Relaxed structures from a DFT study of the Ga vacancy at the Ga core of the Lomer edge dislocation in GaAs (F-43m)

They can include metastable forms and reference structures, such as a clean host or a free molecule. Learned potentials proposed many of the starting structures, and made any amorphous part.

The defect in the dipole's cell (As280Ga279, charge +3), relaxed in r2SCAN:
559
Lattice="19.9079 -20.1493 -2.0116 19.9108 20.1493 1.9971 0 0 16.0337" pbc="T T T"
Ga 19.951 -18.006 -0.008
As 22.043 -16.56 -0.009
As 18.074 -16.515 -0.008
Ga 20.446 -12.253 -0.009
Ga 24.438 -12.281 -0.012
Ga 16.554 -12.159 -0.005
Ga 12.633 -11.995 -0.004
As 26.512 -10.878 -0.013
As 18.532 -10.758 -0.005
As 22.456 -10.814 -0.011
As 10.615 -10.691 0.001
As 14.643 -10.696 0
Ga 12.612 -6.751 0
Ga 8.647 -6.664 -0.014
Ga 16.521 -6.583 -0.003
Ga 20.378 -6.485 -0.011
Ga 24.381 -6.468 -0.013
Ga 28.47 -6.372 -0.013
Ga 32.586 -6.373 -0.014
As 10.687 -5.351 0.027
As 6.753 -5.208 -0.001
As 14.474 -5.245 0.046
As 18.35 -5.036 -0.005
As 22.313 -5.025 -0.01
As 26.353 -4.972 -0.012
As 34.7 -4.974 -0.014
As 30.527 -4.852 -0.012
Ga 5.537 -0.809 0.007
Ga 15.682 -0.824 0.034
Ga 1.539 -0.742 0
Ga 19.685 -0.74 -0.004
Ga 23.723 -0.699 -0.01
Ga 37.325 -0.7 -0.014
Ga 27.817 -0.623 -0.012
Ga 33.232 -0.623 -0.014
Ga 9.325 -1.215 0.058
Ga 11.718 -0.996 0.342
As 19.552 -19.403 1.996
Ga 18.295 -15.103 1.997
Ga 22.258 -15.137 1.996
As 20.327 -13.671 1.997
As 24.346 -13.732 1.993
As 16.478 -13.528 2
Ga 10.612 -9.352 2.004
Ga 14.637 -9.357 2.003
Ga 18.537 -9.365 1.996
Ga 22.461 -9.369 1.993
Ga 26.504 -9.386 1.991
Ga 30.528 -9.39 1.99
As 8.626 -8.003 1.995
As 12.628 -8.044 2.018
As 16.571 -7.936 2.007
As 20.471 -7.901 1.996
As 24.463 -7.926 1.992
As 28.512 -7.869 1.991
Ga 10.612 -4.015 2.043
Ga 6.821 -3.863 2.016
Ga 14.426 -3.838 2.037
Ga 18.188 -3.631 2.005
Ga 22.14 -3.597 1.996
Ga 26.225 -3.518 1.993
Ga 34.831 -3.52 1.991
Ga 30.529 -3.359 1.992
As 8.782 -2.519 2.033
As 5.112 -2.207 2.004
As 16.139 -2.204 2.018
As 20.057 -2.143 1.997
As 24.06 -2.115 1.994
As 36.993 -2.118 1.989
As 28.224 -2.023 1.992
As 32.829 -2.024 1.991
Ga 8.18 1.934 2.014
Ga 13.017 1.941 2.017
Ga 4.051 2.106 2.006
Ga 17.172 2.101 1.996
Ga 21.188 2.147 1.994
Ga 25.126 2.202 1.994
Ga 35.924 2.2 1.99
Ga 28.791 2.677 1.993
Ga 32.258 2.676 1.992
As 10.61 3.126 1.999
As 6.239 3.48 2.001
As 14.977 3.464 1.987
As 19.089 3.584 1.992
As 23.065 3.637 1.994
As 26.767 3.929 1.993
As 34.281 3.926 1.992
As 30.525 4.274 1.993
Ga 8.603 7.735 1.999
Ga 12.633 7.737 1.997
Ga 16.7 7.861 1.989
Ga 20.7 7.898 1.993
Ga 24.596 8.006 1.993
Ga 28.506 8.156 1.995
As 10.617 9.254 1.997
As 14.631 9.271 1.995
As 18.684 9.329 1.992
As 22.611 9.395 1.994
As 26.509 9.471 1.994
Ga 24.653 13.59 1.989
Ga 16.769 13.682 1.996
Ga 20.777 13.67 1.995
As 18.834 15.123 1.995
As 22.8 15.115 1.994
As 12.449 -2.519 2.059
Ga 19.949 -18.005 4
As 22.041 -16.56 3.999
As 18.073 -16.515 4.001
Ga 24.436 -12.279 3.998
Ga 16.552 -12.154 4.004
Ga 20.442 -12.249 4.001
Ga 12.631 -11.989 4.005
As 26.511 -10.876 3.995
As 18.528 -10.752 4.004
As 22.454 -10.812 3.998
As 10.613 -10.683 4.009
As 14.642 -10.692 4.007
Ga 8.624 -6.676 4.011
Ga 12.602 -6.683 4.009
Ga 16.506 -6.563 4.009
Ga 20.38 -6.481 4.001
Ga 24.385 -6.468 3.997
Ga 28.472 -6.372 3.995
Ga 32.584 -6.373 3.994
As 10.617 -5.373 4.016
As 6.723 -5.224 4.014
As 14.501 -5.226 4.015
As 18.362 -5.041 4.005
As 22.322 -5.027 3.999
As 26.358 -4.972 3.997
As 34.696 -4.974 3.994
As 30.527 -4.852 3.995
Ga 9.385 -1.21 4.028
Ga 5.536 -0.815 4.009
Ga 15.686 -0.799 4.016
Ga 1.532 -0.743 4.008
Ga 19.701 -0.738 4.003
Ga 23.731 -0.698 3.999
Ga 37.321 -0.701 3.994
Ga 27.821 -0.623 3.997
Ga 33.231 -0.623 3.995
As 7.736 0.544 4.007
As 13.482 0.543 4.005
As 3.669 0.702 4.008
As 17.56 0.706 4.002
As 21.588 0.751 3.999
As 25.623 0.818 3.999
As 35.428 0.815 3.994
As 29.282 1.342 3.997
As 31.768 1.341 3.996
Ga 10.615 4.664 4.005
Ga 6.404 4.925 4.005
Ga 14.818 4.921 3.997
Ga 18.881 5.01 3.998
Ga 22.849 5.054 3.998
Ga 26.676 5.299 3.998
Ga 34.373 5.296 3.997
Ga 30.525 5.57 3.998
As 8.58 6.227 4.002
As 12.649 6.227 3.999
As 16.789 6.408 3.995
As 20.812 6.476 3.998
As 24.666 6.632 3.998
As 28.515 6.83 4
As 32.536 6.829 3.999
Ga 14.644 10.762 4
Ga 18.683 10.774 3.999
Ga 22.614 10.79 3.996
Ga 26.522 10.825 3.99
As 16.682 12.221 4
As 20.672 12.245 3.998
As 24.573 12.224 3.995
As 12.633 12.279 4.002
Ga 22.971 16.522 4.002
Ga 19.009 16.551 4.001
As 21.092 18.003 4
Ga 11.817 -1.196 4.069
As 19.553 -19.403 6.005
Ga 18.295 -15.103 6.005
Ga 22.26 -15.138 6.004
As 20.328 -13.672 6.004
As 24.348 -13.733 6.003
As 16.478 -13.528 6.007
Ga 18.533 -9.359 6.009
Ga 22.462 -9.368 6.003
Ga 26.505 -9.386 6
Ga 30.527 -9.389 5.998
Ga 10.613 -9.339 6.01
Ga 14.635 -9.345 6.007
As 8.608 -8.018 6.012
As 12.629 -8.029 6.006
As 16.573 -7.928 6.013
As 20.473 -7.902 6.004
As 24.465 -7.927 6.002
As 28.512 -7.868 6
Ga 10.614 -4.021 6.007
Ga 6.827 -3.857 6.015
Ga 14.395 -3.848 6.012
Ga 18.175 -3.622 6.004
Ga 22.14 -3.597 6.003
Ga 26.226 -3.518 6.001
Ga 34.83 -3.52 5.999
Ga 30.529 -3.359 6
As 8.785 -2.515 6.01
As 5.109 -2.21 6.01
As 16.119 -2.209 6.003
As 20.055 -2.144 6.004
As 24.061 -2.116 6.003
As 36.991 -2.118 5.998
As 28.225 -2.023 6.001
As 32.828 -2.025 5.999
Ga 8.178 1.934 6.003
Ga 13.03 1.956 5.991
Ga 4.05 2.107 6.01
Ga 17.178 2.113 6.003
Ga 21.192 2.152 6.004
Ga 25.128 2.204 6.003
Ga 35.923 2.2 5.998
Ga 28.791 2.678 6.002
Ga 32.258 2.676 6.001
As 10.611 3.127 6.002
As 6.237 3.48 6.007
As 14.987 3.478 6.003
As 19.097 3.591 6.005
As 23.069 3.641 6.004
As 26.768 3.93 6.003
As 34.281 3.927 6.001
As 30.525 4.274 6.002
Ga 8.602 7.737 6.004
Ga 12.633 7.736 6.004
Ga 16.699 7.858 6.008
Ga 20.701 7.899 6.004
Ga 24.598 8.012 5.999
Ga 28.506 8.162 6.003
As 10.617 9.254 6.006
As 14.631 9.271 6.005
As 18.683 9.328 6.006
As 22.612 9.399 6.002
As 26.51 9.48 5.997
Ga 24.635 13.583 6.006
Ga 16.763 13.68 6.005
Ga 20.766 13.667 6.004
As 18.823 15.121 6.005
As 22.782 15.109 6.004
As 12.438 -2.509 6.051
Ga 19.954 -18.006 8.009
As 22.048 -16.563 8.009
As 18.076 -16.517 8.009
Ga 20.444 -12.251 8.009
Ga 24.437 -12.279 8.006
Ga 16.551 -12.154 8.01
Ga 12.632 -11.991 8.011
As 26.511 -10.876 8.005
As 18.53 -10.756 8.009
As 22.455 -10.812 8.007
As 10.614 -10.685 8.009
As 14.641 -10.692 8.007
Ga 8.625 -6.676 8.015
Ga 12.611 -6.691 8.006
Ga 16.501 -6.555 8.016
Ga 20.379 -6.48 8.006
Ga 24.384 -6.468 8.006
Ga 28.472 -6.372 8.004
Ga 32.584 -6.372 8.003
As 10.627 -5.381 7.992
As 6.732 -5.216 8.021
As 14.493 -5.213 8.018
As 18.36 -5.039 8.004
As 22.32 -5.027 8.007
As 26.357 -4.972 8.005
As 34.697 -4.974 8.003
As 30.527 -4.851 8.004
Ga 9.365 -1.203 7.989
Ga 11.79 -1.134 7.987
Ga 5.534 -0.812 8.007
Ga 15.687 -0.807 7.994
Ga 1.534 -0.742 8.014
Ga 19.699 -0.738 8.005
Ga 23.73 -0.698 8.006
Ga 37.322 -0.701 8.002
Ga 27.82 -0.622 8.006
Ga 33.231 -0.623 8.004
As 7.727 0.553 8.008
As 13.489 0.56 7.989
As 3.669 0.705 8.014
As 17.556 0.705 8.006
As 21.586 0.751 8.008
As 25.622 0.818 8.008
As 35.429 0.815 8.002
As 29.281 1.342 8.006
As 31.767 1.341 8.005
Ga 10.615 4.673 7.993
Ga 6.406 4.923 8.011
Ga 14.808 4.903 8.02
Ga 18.878 5.012 8.011
Ga 22.849 5.058 8.008
Ga 26.675 5.3 8.007
Ga 34.373 5.297 8.005
Ga 30.523 5.571 8.005
As 8.579 6.23 8.008
As 12.649 6.228 8.009
As 16.78 6.399 8.019
As 20.81 6.478 8.011
As 24.667 6.637 8.007
As 28.513 6.831 8.006
As 32.535 6.829 8.005
Ga 14.641 10.763 8.01
Ga 18.682 10.777 8.01
Ga 22.609 10.788 8.01
Ga 26.512 10.814 8.008
As 16.679 12.221 8.01
As 20.669 12.246 8.009
As 24.565 12.219 8.011
As 12.632 12.28 8.01
Ga 22.969 16.521 8.008
Ga 19.007 16.551 8.009
As 21.089 18.002 8.008
As 19.572 -19.406 10.014
Ga 18.296 -15.103 10.013
Ga 22.261 -15.138 10.012
As 20.329 -13.673 10.012
As 24.349 -13.733 10.01
As 16.478 -13.528 10.013
Ga 10.612 -9.356 10.014
Ga 14.637 -9.36 10.012
Ga 18.54 -9.368 10.014
Ga 22.461 -9.368 10.012
Ga 26.505 -9.386 10.01
Ga 30.527 -9.388 10.007
As 8.621 -8.013 10.021
As 12.628 -8.047 9.999
As 16.574 -7.943 10.006
As 20.471 -7.901 10.012
As 24.464 -7.926 10.01
As 28.512 -7.868 10.009
Ga 10.617 -4.044 9.971
Ga 6.83 -3.856 10.024
Ga 14.4 -3.838 10.011
Ga 18.179 -3.63 10.003
Ga 22.137 -3.597 10.009
Ga 26.223 -3.518 10.009
Ga 34.833 -3.52 10.007
Ga 30.529 -3.36 10.008
As 8.812 -2.521 9.988
As 12.419 -2.482 10.007
As 5.124 -2.201 10.017
As 16.123 -2.208 9.998
As 20.05 -2.143 10.01
As 24.056 -2.115 10.011
As 36.997 -2.118 10.007
As 28.223 -2.023 10.01
As 32.83 -2.024 10.008
Ga 8.199 1.944 9.995
Ga 12.957 1.919 9.978
Ga 4.06 2.107 10.016
Ga 17.162 2.102 10.009
Ga 21.183 2.149 10.012
Ga 25.123 2.203 10.012
Ga 35.925 2.2 10.006
Ga 28.79 2.678 10.01
Ga 32.257 2.676 10.009
As 10.597 3.14 10.001
As 14.95 3.434 10.037
As 6.247 3.477 10.018
As 19.082 3.583 10.016
As 23.062 3.639 10.013
As 26.766 3.929 10.011
As 34.282 3.926 10.009
As 30.524 4.274 10.009
Ga 8.603 7.737 10.013
Ga 12.63 7.739 10.012
Ga 16.702 7.866 10.015
Ga 20.7 7.901 10.015
Ga 24.597 8.009 10.015
Ga 28.506 8.161 10.01
As 10.616 9.256 10.014
As 14.63 9.272 10.014
As 18.685 9.332 10.015
As 22.612 9.398 10.016
As 26.508 9.475 10.016
Ga 24.642 13.588 10.016
Ga 16.765 13.681 10.014
Ga 20.769 13.669 10.013
As 18.826 15.122 10.014
As 22.787 15.111 10.013
Ga 19.956 -18.005 12.017
As 22.05 -16.563 12.014
As 18.077 -16.516 12.016
Ga 20.446 -12.253 12.017
Ga 24.438 -12.28 12.014
Ga 16.554 -12.159 12.018
Ga 12.633 -11.996 12.02
As 26.512 -10.878 12.013
As 18.532 -10.758 12.018
As 22.455 -10.813 12.014
As 10.615 -10.691 12.018
As 14.643 -10.697 12.016
Ga 12.612 -6.76 12.021
Ga 8.63 -6.68 12.028
Ga 16.533 -6.593 12.014
Ga 20.379 -6.485 12.018
Ga 24.381 -6.468 12.015
Ga 28.47 -6.372 12.013
Ga 32.586 -6.372 12.012
As 10.671 -5.377 11.981
As 14.482 -5.263 11.975
As 6.752 -5.206 12.033
As 18.352 -5.036 12.012
As 22.313 -5.025 12.015
As 26.353 -4.972 12.013
As 34.7 -4.973 12.012
As 30.527 -4.852 12.012
Ga 9.439 -1.258 11.955
Ga 5.591 -0.811 12.011
Ga 15.652 -0.816 11.974
Ga 1.56 -0.742 12.022
Ga 19.675 -0.742 12.01
Ga 23.718 -0.699 12.014
Ga 37.333 -0.701 12.011
Ga 27.815 -0.623 12.014
Ga 33.235 -0.623 12.012
As 13.384 0.445 11.998
As 7.838 0.55 12.011
As 3.712 0.701 12.023
As 17.523 0.696 12.018
As 21.567 0.746 12.017
As 25.613 0.815 12.017
As 35.436 0.814 12.011
As 29.28 1.341 12.014
As 31.768 1.339 12.013
Ga 10.615 4.671 12.011
Ga 6.407 4.924 12.019
Ga 14.811 4.916 12.014
Ga 18.875 5.011 12.017
Ga 22.847 5.054 12.017
Ga 26.675 5.299 12.014
Ga 34.374 5.296 12.012
Ga 30.525 5.57 12.013
As 8.58 6.229 12.018
As 12.647 6.229 12.016
As 16.783 6.405 12.018
As 20.808 6.475 12.018
As 24.664 6.631 12.016
As 28.514 6.829 12.013
As 32.536 6.828 12.012
Ga 14.642 10.764 12.018
Ga 18.685 10.78 12.019
Ga 22.614 10.792 12.02
Ga 26.517 10.818 12.023
As 16.681 12.222 12.019
As 20.674 12.248 12.018
As 24.574 12.224 12.022
As 12.633 12.281 12.019
Ga 22.979 16.523 12.016
Ga 19.014 16.552 12.018
As 21.1 18.004 12.017
As 11.956 -1.536 12.206
As 19.557 -19.404 14.02
Ga 18.296 -15.104 14.021
Ga 22.262 -15.14 14.02
As 20.33 -13.674 14.02
As 24.35 -13.736 14.016
As 16.479 -13.529 14.023
Ga 10.608 -9.367 14.027
Ga 14.647 -9.371 14.024
Ga 18.542 -9.372 14.023
Ga 22.463 -9.371 14.019
Ga 26.505 -9.388 14.017
Ga 30.527 -9.389 14.016
As 12.631 -8.064 14.029
As 8.622 -8.016 14.029
As 16.577 -7.942 14.025
As 20.473 -7.904 14.02
As 24.464 -7.927 14.018
As 28.512 -7.869 14.017
Ga 10.509 -4.169 14.009
Ga 14.588 -4.063 14.017
Ga 6.898 -3.85 14.035
Ga 18.119 -3.645 14.02
Ga 22.105 -3.6 14.019
Ga 26.211 -3.52 14.018
Ga 34.838 -3.52 14.016
Ga 30.527 -3.362 14.017
As 8.919 -2.459 14.027
As 5.182 -2.196 14.024
As 15.986 -2.176 14.017
As 19.991 -2.144 14.02
As 24.032 -2.117 14.019
As 37.008 -2.118 14.015
As 28.214 -2.024 14.018
As 32.833 -2.025 14.016
Ga 8.21 1.942 14.024
Ga 12.966 1.915 14.003
Ga 4.063 2.107 14.028
Ga 17.158 2.104 14.017
Ga 21.182 2.149 14.02
Ga 25.123 2.203 14.02
Ga 35.926 2.201 14.015
Ga 28.79 2.677 14.018
Ga 32.258 2.675 14.017
As 10.605 3.138 14.024
As 14.949 3.435 13.999
As 6.253 3.473 14.02
As 19.081 3.582 14.019
As 23.061 3.637 14.02
As 26.766 3.928 14.018
As 34.282 3.925 14.016
As 30.525 4.273 14.017
Ga 8.604 7.735 14.024
Ga 12.63 7.738 14.021
Ga 16.701 7.865 14.02
Ga 20.699 7.899 14.021
Ga 24.595 8.006 14.021
Ga 28.506 8.156 14.018
As 10.616 9.256 14.023
As 14.63 9.271 14.021
As 18.685 9.331 14.022
As 22.611 9.396 14.021
As 26.508 9.47 14.022
Ga 24.651 13.59 14.027
Ga 16.769 13.682 14.023
Ga 20.777 13.67 14.023
As 18.833 15.123 14.022
As 22.799 15.115 14.021
As 13.497 0.529 15.998
As 7.726 0.567 16.028
As 3.673 0.706 16.032
As 17.541 0.698 16.018
As 21.576 0.746 16.022
As 25.617 0.816 16.023
As 35.431 0.815 16.018
As 29.281 1.341 16.022
As 31.767 1.34 16.021
Ga 10.618 4.669 16.037
Ga 6.41 4.919 16.028
Ga 14.804 4.902 16.011
Ga 18.875 5.009 16.022
Ga 22.846 5.053 16.024
Ga 26.675 5.298 16.023
Ga 34.375 5.294 16.021
Ga 30.525 5.568 16.022
As 8.582 6.226 16.028
As 12.648 6.228 16.024
As 16.777 6.397 16.017
As 20.808 6.474 16.023
As 24.664 6.629 16.024
As 28.515 6.828 16.023
As 32.537 6.827 16.022
Ga 14.642 10.763 16.026
Ga 18.685 10.779 16.025
Ga 22.612 10.788 16.024
Ga 26.516 10.814 16.025
As 16.682 12.222 16.026
As 20.674 12.247 16.025
As 24.572 12.219 16.025
As 12.633 12.28 16.027
Ga 23.015 16.522 16.024
Ga 19.03 16.553 16.026
As 21.128 18.003 16.024
